[r2SCAN meta-GGA] wurtzite GaN (space group P63mc), Zn on Ga's site next to a vacancy of Ga, net spin 1 μB at charge +1 and 0 μB at charge 0 (remark: the same atoms are lower as another defect; this method missed its lab check): (+/0) CTL above the VBM = 0.63 eV, (+/0) CTL below the CBM = 1.73 eV
[rev-vdW-DF2//r²SCAN+rVV10] Si(111):OH (one OH bound to each first-layer Si), etch step (*Si)3Si(OH) + H2O(g) + H2O(g) → (*Si)2Si(OH)2 + *SiH + H2O(g) (H2O breaking the Si-Si back bond, with a second H2O as the proton's relay), simulation box with 1.15 nm² in-plane area (remark: not checked against measurements; a better way to the gas may need less): desorption energy of the gas-phase product = 0.78 eV
[HISS] oxygen vacancy near the HfO2/Ge(001) interface, 1.1 Å into the amorphous HfO2 from interface 2, the lower (001) face of Ge against HfO2, at a site bonded to 1 Ge + 1 Hf, Fermi level at the VBM of Ge, against O2 molecules (remark: one site in one model; not checked against measurements): formation energy, charge state -1 = 5.40 eV, formation energy, charge state -2 = 7.13 eV
[transition-state theory on r²SCAN+rVV10] Al/Ag(111) (single adatom, B step, triangular microfacet) (remark: this method missed its lab check on barriers; the adatom is metastable, as it's lower once it enters or rearranges the surface; the prefactor is assumed, and may be tenfold off; only a scale, as the barrier is under 3 kT): step-edge exchange rate per path for adatom descent at 25 °C = 2.5e+12 s⁻¹, step-edge exchange rate per path for adatom descent at 100 °C = 2.5e+12 s⁻¹, step-edge exchange rate per path for adatom descent at 250 °C = 2.6e+12 s⁻¹, step-edge exchange rate per path for adatom descent at 400 °C = 2.6e+12 s⁻¹
[r2SCAN meta-GGA] amorphous oxide with a metal composition of In:Ga:Zn = 1:1:4, O atom (bonded to 4 Zn; 3.97 Å from the defect) at an O vacancy with one H 3.6 Å away (charge -1; as H on metal; the missing O was bonded to 2 In and 2 Zn; the metals nearest to the vacant site are In at 1.8 Å, In at 2.1 Å, Zn at 2.3 Å, Zn at 2.4 Å and In at 3.5 Å) (remark: such values missed their lab check; a learned potential made the glass; it may ionize in a larger cell; metals trap two of the electrons, and in HSE06 such forms are almost never as stable as charge +1): ¹⁷O quadrupole coupling C_Q (eQV_zz/h) = 2.09 MHz, EFG tensor asymmetry = 0.50
[HSE06-D3(BJ)//r²SCAN+rVV10] a-SiO2 with 4.1 OH/nm², etch step (*O)2Si(OH)2 + HF(g) + H2O(g) → (*O)SiF(OH)2 + *OH + H2O(g) (HF breaking the Si-O back bond, with H2O as the proton's relay), Si site with initial Si–O bond lengths of 1.60, 1.63, 1.64 and 1.64 Å, cell area 1.45 nm² (remark: not checked against measurements; one patch of a glass that a learned potential made; one site of one small amorphous model; the surface is metastable, as it has a lower form): coadsorption energy of the two molecules before reaction (negative = bound) = -1.35 eV, energy of reaction between the separated reactants and the separated products = -0.46 eV, best-site net reaction energy including product desorption, relative to the separated reactants = -0.73 eV, energy of reaction from the isolated reactants to the adsorbed products, without desorption = -1.08 eV
[LAK on r²SCAN geometries] amorphous oxide with a metal composition of In:Ga:Zn = 3:2:1, In atom (bonded to 5 O; to 6 O without the defect; 2.77 Å from the defect) at an O vacancy holding two H (charge 0; as two H on metals; the missing O was bonded to 2 In, 1 Ga and 1 Zn; nearest metals Zn at 1.7 Å, Ga at 2.0 Å, In at 2.8 Å, In at 2.8 Å and In at 3.2 Å) (remark: such values missed their lab check, which had only other elements; a learned potential made the glass; includes a lasting rearrangement of the glass; the sign means little, as η is near 1): ¹¹⁵In C_Q = 200 MHz
[ωB97M-V/SMD//B3LYP-D4] scission of the Zn-O linkage in Zn(OH)(H2O)2-OZn(OH)(H2O)2, a cluster model for an oxide containing In, Ga, Zn or Sn such as IGZO or ITO, by H2C2O4 in water, 3 extra explicit H2O, [etchant] = 1 M, incoming ligand coordinates to the metal first (remark: this method missed its lab check; includes the metal's uptake of water; the metal may hold too few waters; forms with a further bridge, which can be much lower, were left out): relative Gibbs energy of the pre-reactive complex (25 °C, separated reactants as zero) = -83.8 kJ/mol, first transition-state free energy referenced to the reactants at infinite separation (zinc–oxygen bond formation, 25 °C) = -79.4 kJ/mol, Gibbs energy change at 25 °C from the separated reactants to the first intermediate (bond uncleaved, metal bearing a new group other than water) = -93.3 kJ/mol
[r²SCAN+rVV10] (0001)-oriented wurtzite Al0.67Sc0.33N between shorted (111)-oriented platinum electrodes, 8 cation planes thick, ordered alloy with zigzag chains of the rarer cation, fcc Pt strained to fit the film, abrupt single-domain model, with Ga in place of all the outermost cations at its top interface, polarized toward the top interface, planes counted from the interface that the polarization points away from (remark: not checked against measurements): cation–anion polar displacement along the film normal in cation plane 1 = 0.44 Å, cation–anion polar displacement along the film normal in cation plane 2 = 0.52 Å, cation–anion polar displacement along the film normal in cation plane 3 = 0.52 Å, cation–anion polar displacement along the film normal in cation plane 4 = 0.52 Å, cation–anion polar displacement along the film normal in cation plane 5 = 0.51 Å, cation–anion polar displacement along the film normal in cation plane 6 = 0.50 Å
[HSE06 ΔSCF on r²SCAN+rVV10 geometries] Ge(100)-(2×1):H with H–Ge–Ge–H dimers, C atom (in C6H18N3Zr; bonded to 3 H and N; one of 6 alike) of the adsorbed product of the step Ge-H* + Zr(NMe2)4 → Ge-Zr(NMe2)3* + HNMe2, at a coverage of 0.78/nm² (remark: not checked against measurements; the product may have lower forms): core-electron binding-energy shift, C 1s, relative to C bonded to 3 H and N in Zr(NMe2)4 gas, averaged over 8 such sites = 0.02 eV
[r²SCAN molecular dynamics] cubic AlAs (aluminium arsenide) (space group F-43m), As knock-on, 144-atom simulation box at 0 K, 4 bonded Al neighbours, knock-on along [0.32 -0.48 1] at 26° to the direction towards one of them, Al atom 2.2 Å forward along the recoil axis and 1.1 Å off it: peak kinetic energy of any non-PKA atom (18.8 eV recoil) = 6.1 eV, peak kinetic energy of any non-PKA atom (20.6 eV recoil) = 6.7 eV
[r²SCAN+rVV10] Au adatom on Rh(110) (remark: this method missed its lab check on barriers; the slab's magnetism may be an artefact): lowest hopping diffusion barrier = 0.550 eV, E_a for hopping along the second-fastest diffusion direction = 1.095 eV, E_a (exchange mechanism, adatom with surface atom) = 0.876 eV
[GGA-PBEsol] zircon (ZrSiO4), vacancy-assisted diffusion of substitutional nitrogen on oxygen sites, path: the lowest for long-range travel, charge -1 (remark: a rival form or path lies close; not checked against measurements): ΔP_min, lowest principal value of the transition-state elastic dipole tensor less the orientational average of the ground-state one (P > 0 for expansion) = 8.5 eV, intermediate principal component of the activation elastic dipole, saddle point minus orientation-averaged ground state (positive if it expands the crystal) = 8.8 eV, ΔP_max, largest principal elastic dipole of the transition state after subtracting the orientation-averaged ground-state dipole (positive for dilatation of the crystal) = 17.9 eV
[optB88-vdW//rev-vdW-DF2] N2 adsorbed on the MeCp-precovered Ir(111) surface (1.9 MeCp/nm²), slab area 1.61 × 10⁻¹⁴ cm² per cell (remark: the same calculation in rev-vdW-DF2 missed its lab check on clean surfaces): adsorption energy E_ads (negative = bound) = -0.57 eV
[ωB97X-D3(BJ)] product complex for the gas-phase protonolysis reaction ReF6 + H2O2 → Re(OOH)F5 + HF, spin multiplicity 2: relative entropy at 298 K and 1 bar (vs. separated reactants) = -163.0 J/(mol K), additional inter-reactant F–H bond distance = 1.60 Å, Mayer bond index of the additional F–H bond joining the two reactants = 0.13, Hirshfeld partial charge summed over the first reactant's atoms = -0.22 e, net unpaired spin population on the atoms from the first reactant = 0.97
[rev-vdW-DF2] the reaction SiH4* + F* → SiH3* + HF* on Si-terminated ZrSi2(021) (axes c < a < b) (remark: this method missed its lab check; only an estimate, as no saddle converged): ΔE‡ from the separately adsorbed reactants = 0.95 eV
[DD-r²SCAN] zinc-blende ZnS (space group F-43m), Al_Zn–Al_Zn, minimum-energy configuration at every charge state (remark: the pair may not be bound; not checked against measurements): Ω_rel for q = +2 with E_F at the valence-band maximum = 6.8 Å^3, relaxation volume (charge state +2, electron reservoir at the CBM) = 26.5 Å^3, lower bound over defect orientations of the formation energy change per unit tensile biaxial strain in the (001) plane, charge +2, Fermi level at VBM = -29 meV/%, largest (most positive) strain derivative of the formation energy among defect orientations, (001) biaxial tension, charge state +2, Fermi level at the valence band maximum = -24 meV/%, dE_f/dε for uniaxial stress ∥ [110] (ε > 0 in tension, q = +2, E_F = E_VBM, min. over orientations) = -15 meV/%, max. dE_f/dε over orientations (uniaxial stress ∥ [110], tensile ε > 0, q = +2, E_F = E_VBM) = -11 meV/%
[HSE06 hybrid DFT] O vacancy near the amorphous SiO2/β-Ga2O3(-201) interface, within a-SiO2, 3.1 Å beyond interface 2, first shell of 2 Si (remark: one site in one model): total spin magnetic moment (q = 0) = 0.00 μ_B, minimum Si–Si distance across the vacancy (q = 0) = 2.39 Å
[r²SCAN on r²SCAN+rVV10 geometries] hydroxylated anatase TiO2(001) at a terminal OH coverage of 4.7 nm⁻², surface O atom (bonded to H and 2 Ti; 0.9 Å below the adsorbate-free surface's top heavy atom) beside reacted MeSO3H (split into CH3O3S (on Ti) and H (on O)), at a coverage of 0.78/nm² (remark: the real surface's full reconstruction is left out; other products may be lower): net Bader charge of the oxygen atom in the ground state = -1.30 e, Bader charge on O in the core-hole state, including the charge of the hole = -0.82 e
[r2SCAN meta-GGA] rutile germanium(IV) oxide, K_Ge center (remark: this charge state isn't settled): K–O nearest-neighbour bond length for charge +2 = 2.21 Å, distance of the K atom from the lattice site, charge +2 = 0.84 Å, K–O nearest-neighbour bond length for charge -2 = 2.11 Å, distance of the K atom from the lattice site, charge -2 = 0.51 Å, K–O nearest-neighbour bond length for charge -3 = 2.17 Å, distance of the K atom from the lattice site, charge -3 = 0.42 Å
[r²SCAN on r²SCAN+rVV10 geometries] polar o-phase (Pca21) Hf0.5Zr0.5O2 (001) film with 4 layers of metal ions and vacuum on both sides, P_s along c, interleaved Hf and Zr atomic layers, double-sided H2O adsorption, 2 per side per 26 Å² cell (remark: the same calculation in r2SCAN+rVV10 missed its lab check; includes the effect of the field from its faces' net charge; it may have no barrier to the lower form; rough, as the bare film leaves this phase; only metastable): adsorption energy per H2O relative to the bare film (negative if favorable) = -1.258 eV
[GGA-PBEsol] Hf0.5Zr0.5O2 (polar orthorhombic, No. 29) doped with Sc and V on 9.38% and 9.38% of the cation sites respectively, no applied stress, random alloy modelled by one Hf13Zr13Sc3V3O64 SQS, single-domain, axis convention: 1 the longest axis, 3 parallel to P on the fluorite-referenced branch (remark: not checked against measurements; uncertain, as one strain is very soft; functionals disagree widely): piezo coefficient d33 = -3.3 pm/V
[r²SCAN on r²SCAN+rVV10 geometries] clean (110) surface of tungsten, C atom (in C2H6Al; bonded to 3 H and Al, and to W of the surface) of the adsorbed product of the step AlHMe2 → AlMe2* + H*, at a coverage of 0.88/nm² (remark: the product may have lower forms): net Bader charge of the carbon atom in the ground state = -0.76 e, Bader charge on C in the core-hole state, including the charge of the hole = -1.40 e, gain in QTAIM electron population of the adsorbate due to the core hole (exaggerates the charge transfer) = 0.66
[r²SCAN ΔSCF on HSE06 geometries] Al2O3 on (0001) Al0.25Ga0.75N, N atom (bonded to 3 Ga at 1.86 to 1.88 Å; 0.0 Å from the defect's centre; 1.0 Å into the Al0.25Ga0.75N from the interface at the N face (000-1) of Al0.25Ga0.75N) at an N dangling bond (backed by three Ga) (charge -1; 1.0 Å into the Al0.25Ga0.75N from the interface at the N face (000-1) of Al0.25Ga0.75N) in a stack (remark: atoms' shifts narrowly missed their lab check; one small model of the interface; the glass has partly ordered): N 1s binding energy shift with respect to the same atom without the defect = -2.57 eV
[a collision-limit estimate on CCSD(T)//PBE0-D3(BJ)] gas-phase reaction HfCpF3 → HfCpF2 + F (remark: not checked against measurements): log10 of an upper bound on the high-pressure rate constant in s⁻¹ at 200 °C = -55.0, log10 of an upper bound on the high-pressure rate constant in s⁻¹ at 300 °C = -42.5, log10 of an upper bound on the high-pressure rate constant in s⁻¹ at 400 °C = -33.6
[r2SCAN meta-GGA] amorphous Ga-Zn oxide (Ga:Zn = 1:1), Zn atom (bonded to 4 O; 3.70 Å from the defect) at an O vacancy (charge 0; the missing O was bonded to 2 Ga and 1 Zn; nearest metals Zn at 1.5 Å, Ga at 1.6 Å, Ga at 2.5 Å, Zn at 3.0 Å and Ga at 3.3 Å) (remark: such values missed their lab check; a learned potential made the glass): zinc-67 quadrupolar coupling C_Q = 19.3 MHz, EFG tensor asymmetry = 0.44
[ωB97M-V/SMD//B3LYP-D4] intermediate in the aqueous oxidation of the Si-C bond of Si(OSiH3)(OH)2-CH3 (a cluster model of a low-k organosilicate) by H2SO5, 3 further explicit waters, etchant at 1 mol/L, its parts already together, multistep oxidation; at this point: adduct: Si–C(leaving group) Wiberg bond index = 0.79, IAO net charge q(Si) of the central atom = 1.78 e, IAO charge q(C) of the leaving atom = -0.92 e
[r²SCAN with semicore states] amorphous oxide with a metal composition of In:Ga:Zn = 1:4:1, O atom (bonded to 1 In and 2 Ga at 1.86 to 2.19 Å), quenched sample no. 7, free of defects (remark: such values missed their lab check; a learned potential made the glass): ¹⁷O quadrupole coupling C_Q (eQV_zz/h) = -2.64 MHz
[r2SCAN meta-GGA] a C vacancy near the interface of Al2O3 on 4H-SiC(0001), 4.0 Å into the 4H-SiC from interface 1, the Si face, (0001), of 4H-SiC against Al2O3, at a site bonded to 4 Si (remark: one site in one model; shallow levels aren't counted): q(E_F = E_VBM), 4H-SiC = 2 e, stable charge state at the CBM of 4H-SiC = -2 e
[GGA-PBEsol] bare InP(110) surface with no adsorbates, band of the antisymmetric C-H stretch of CH3 bonded to N (the lower in wavenumber of 2 such; one mode per cell) at the reacting site after the step SiMe3(NMe2) → SiMe3* + NMe2*, computational cell 1.5 nm² in area (remark: the product may have lower forms): wave number (harmonic) = 2860 cm⁻¹
[rev-vdW-DF2] aniline (C6H5NH2) adsorbed on the clean (100) surface of TaC, intact molecule, surface coverage 0.78 nm^-2: shortest N-Ta bond length between adsorbate and surface = 2.41 Å
[HISS] an O vacancy with added 2 H near the interface of amorphous Al2O3 on ZnO(11-20), 0.5 Å into the amorphous Al2O3 from interface 1 (remark: one site in one model; a lower structure may be missing; not checked against measurements): ΔE_rxn for passivation at E_F = (E_C + E_V)/2 of ZnO (molecular H2 reservoir, negative = exothermic) = -0.67 eV